Calculated properties

Compound	Space group	Method	Average DOS within approximately ±0.2 eV of the Fermi level [states/eV per atom]
Li2AuAs	P63/mmc	r2SCAN+SOC	0.065
As2 Sc3	R-3m, no. 166	HISS	0.601